First-principles data

* non-crystalline YZrHfTaOx (Y:Zr:Hf:Ta = 65:19:10:6): r²SCAN with HSE06's shift (remark: a learned potential made the glass) calculated Tauc gap 5.182 eV, refractive index at 633 nm 2.045
* a-Mo–Ti–Si (72 at.% Mo, 16 at.% Ti and 12 at.% Si): r2SCAN (remark: a learned potential made the glass) harmonic heat capacity (500 K) 0.302 J/(g K), harmonic heat capacity (600 K) 0.305 J/(g K)
* amorphous Nb59Ti24Ta11Ba6 oxide: r²SCAN with HSE06's shift (remark: a learned potential made the glass) calculated Tauc gap 4.139 eV, refractive index at 633 nm 2.156
* non-crystalline SiZrTaOx (Si:Zr:Ta = 39:31:30): r²SCAN+rVV10 (remark: a learned potential made the glass) electronic dielectric constant 3.45, static dielectric constant 11.6
* amorphous Si24Se50Te26: r²SCAN+rVV10 (remark: a learned potential made the glass) harmonic heat capacity (500 K) 0.303 J/(g K), harmonic heat capacity (600 K) 0.306 J/(g K)
* non-crystalline Al-Si-O-N (cation ratio Al:Si = 74:26, N/(N+O) = 0.11): r²SCAN+rVV10 (remark: a learned potential made the glass; this method failed its lab check; its conductivities tend to be low) Allen-Feldman thermal conductivity (100 K) 0.519 W/(m K), Allen-Feldman thermal conductivity (150 K) 0.817 W/(m K), Allen-Feldman thermal conductivity (200 K) 1.04 W/(m K), Allen-Feldman thermal conductivity (250 K) 1.21 W/(m K), Allen-Feldman thermal conductivity (400 K) 1.49 W/(m K), Allen-Feldman thermal conductivity (500 K) 1.59 W/(m K)
* non-crystalline Hf-Al-O-N (cation ratio Hf:Al = 57:43, N/(N+O) = 0.21): r²SCAN+rVV10 (remark: a learned potential made the glass) mean Born charge (Al) 2.92 e, mean Born charge (Hf) 4.73 e, mean Born charge (N) -2.85 e, mean Born charge (O) -2.35 e
* non-crystalline HfSiLaTiOx (Hf:Si:La:Ti = 54:24:11:11): r²SCAN+rVV10 (remark: a learned potential made the glass) mean Born charge (Hf) 4.83 e, mean Born charge (La) 4.23 e, mean Born charge (O) -2.27 e, mean Born charge (Si) 3.56 e, mean Born charge (Ti) 4.43 e
* non-crystalline TiTaOx (Ti:Ta = 75:25): r²SCAN+rVV10 (remark: a learned potential made the glass) Cahill-Pohl minimum thermal conductivity at 300 K 1.0 W/(m K), Cahill-Pohl minimum thermal conductivity at high temperature 1.2 W/(m K), longitudinal speed of sound 5.38 km/s, transverse speed of sound 2.85 km/s
* non-crystalline SnO (atomic ratio Sn:O = 33.3:66.7), Cu_Sn: HSE06 (remark: this method missed its lab check; a learned potential made the glass; only 3 of 6 sites gave a value) standard deviation over sites of the vertical level above valence band (charge -1 to 0) 0.12 eV
* amorphous Ge44Sb14Se29Te13: r²SCAN+rVV10 (remark: a learned potential made the glass) harmonic heat capacity (500 K) 0.277 J/(g K), harmonic heat capacity (600 K) 0.279 J/(g K)
* a-Fe–Co–Ta–P (51 at.% Fe, 25 at.% Co, 5 at.% Ta and 19 at.% P): r2SCAN (remark: a learned potential made the glass) density 8.171 g/cm³, mean coordination 12.265, mean bond length 2.556 Å, formation energy -0.127 eV/atom